| Crystal | Symmetry | Case | Method | Remark | Result |
|---|---|---|---|---|---|
| Sn3GeSi8 | P3m1, #156 | Sn_Si⁰ center (site 8 of 8), 48-atom cell, from the pure elements | DFT (PBEsol) | - | formation energy 0.5 eV |
| Na2TlPO4(100) surface | I-42m, #121 | 14.1 Å film | HISS+SOC | - | electron affinity 3.2 eV |
| ZrTiPdIn(110) surface | P4mm, #99 | 6.4 Å film | MGGAC | - | computed E_gap 0.0 eV |
| GaSiO3 | P-31m | - | mBJ | - | directionally averaged hole effective mass (harmonic mean) 1.369 m_e |
| Zr3Ir2NiZnAl2(010) surface | Amm2, #38 | 18.3 Å film | MACE-MPA-0 (machine-learned potential) | - | γ_surf 2.0 J/m^2 |
| U2Cu4As5(101) surface | I4/mmm, #139 | 3.9 Å film | r2SCAN meta-GGA | doubtful | γ_surf 1.0 J/m^2 |
| TaPd(110) surface | P4/nmm, #129 | 11.6 Å film | MGGAC | - | E_vac − EF 4.7 eV |
| CaAu2GaAl | P4/nmm, #129 | - | MACE-MPA-0 (machine-learned potential) | - | polycrystalline shear modulus in the Voigt-Reuss-Hill approximation 18.00 GPa; E_VRH 49.66 GPa; second-order elastic constant C11 91.34 GPa; second-order elastic constant C12 41.84 GPa; second-order elastic constant C13 66.49 GPa; second-order elastic constant C33 101.7 GPa |